DFT results

* Al₄AsSb₃ [P-4m2, #115]: GGA-PBE D_calc 3.994 g/cm³, average nearest-neighbor distance ⟨d_NN⟩ 2.630 Å, cell parameter a 4.324 Å, c-axis length 12.19 Å, ⟨d_NN⟩ (Al site, 4-fold coordination) 2.646 Å
* CdGa₂Sb₂ [Cmmm, #65]: r²SCAN+D3(BJ) D_calc 6.897 g/cm³, average nearest-neighbor distance ⟨d_NN⟩ 2.837 Å, cell parameter a 3.267 Å, unit-cell edge length b 24.64 Å, c-axis length 2.963 Å, ⟨d_NN⟩ (Sb site, 8-fold coordination) 3.133 Å
* In₂LuN₄Sc [Cm, #8]: r²SCAN D_calc 8.328 g/cm³, average nearest-neighbor distance ⟨d_NN⟩ 2.294 Å, cell parameter a 10.91 Å, unit-cell edge length b 3.301 Å, c-axis length 5.672 Å, β (conventional cell) 99.36 degrees
* 3C-SiC [F-43m], +1.5% uniaxial strain along [110]: GGA-PBE D_calc 3.138 g/cm³, average nearest-neighbor distance ⟨d_NN⟩ 1.897 Å, shortest C–X distance (X in the first shell) 1.897 Å, longest C–neighbour distance in the first coordination sphere 1.909 Å, mean strain normal to the load axis -0.220 %; vs experiment: unstrained SiC (3C, F-43m): density = 3.22 g/cm³ (300 K)
* BaS₆SrTi₂ [P4/mmm, #123]: GGA-PBE D_calc 3.833 g/cm³, average nearest-neighbor distance ⟨d_NN⟩ 2.595 Å, cell parameter a 4.811 Å, c-axis length 9.602 Å, ⟨d_NN⟩ (S site, 2-fold coordination) 2.404 Å
* Bi2Te3-type In2Te3 [R-3m]: r²SCAN+D3(BJ) D_calc 6.593 g/cm³, average nearest-neighbor distance ⟨d_NN⟩ 2.933 Å, cell parameter a 4.270 Å, c-axis length 29.30 Å, ⟨d_NN⟩ (In site, 6-fold coordination) 3.012 Å; vs experiment: a = 4.27, c = 29.65 Å (tetradymite type, high-pressure phase); In2Te3 (F-43m): density = 5.75 g/cm³
* C₂Ge₃Sn₇ [P3m1, #156]: GGA-PBE D_calc 5.169 g/cm³, average nearest-neighbor distance ⟨d_NN⟩ 2.454 Å, cell parameter a 4.334 Å, c-axis length 21.19 Å, mean radius of the first coordination shell around the carbon site 2.102 Å
* LaNaO₂ [R-3m, #166]: GGA-PBEsol D_calc 4.064 g/cm³, average nearest-neighbor distance ⟨d_NN⟩ 2.217 Å, cell parameter a 3.743 Å, c-axis length 19.59 Å, ⟨d_NN⟩ (Na site, 2-fold coordination) 2.145 Å
* CdZnSe2 [P3m1]: GGA-PBEsol D_calc 5.522 g/cm³, average nearest-neighbor distance ⟨d_NN⟩ 2.494 Å, cell parameter a 4.129 Å, c-axis length 6.839 Å, ⟨d_NN⟩ (Se site, 4-fold coordination) 2.543 Å
* B2 RuSc: GGA-PBE D_calc 7.309 g/cm³, average nearest-neighbor distance ⟨d_NN⟩ 2.783 Å, cell parameter a 3.213 Å, ⟨d_NN⟩ (Ru site, 8-fold coordination) 2.783 Å; vs experiment: density = 7.4 g/cm³ (B2), a = 3.203 Å (CsCl type)
* CoNi₂ [Fm-3m, #225]: GGA-PBEsol D_calc 7.850 g/cm³, average nearest-neighbor distance ⟨d_NN⟩ 2.297 Å, cell parameter a 5.304 Å, ⟨d_NN⟩ (Ni site, 4-fold coordination) 2.297 Å
* willemite-II trisilicon tetranitride [I-43d, #220], under biaxial strain of -0.5% in the (001) plane: GGA-PBEsol D_calc 3.481 g/cm³, average nearest-neighbor distance ⟨d_NN⟩ 1.744 Å, shortest Si–X distance (X in the first shell) 1.744 Å, longest Si–neighbour distance in the first coordination sphere 1.745 Å, strain perpendicular to the (001) plane 0.549 %; vs experiment: unstrained Si3N4 (amorphous): density = 3.1 g/cm³ (298 K)